{"compound": "AlCu3Ca2Ge4", "space_group": "P-4m2, no. 115", "method": "PBEsol+D3(BJ)", "heat of formation [eV atom⁻¹]": -0.46}
{"compound": "Lu3Au5", "space_group": "P-62m", "method": "PET-OMAD-S (machine-learned potential)", "heat of formation [eV atom⁻¹]": -0.74}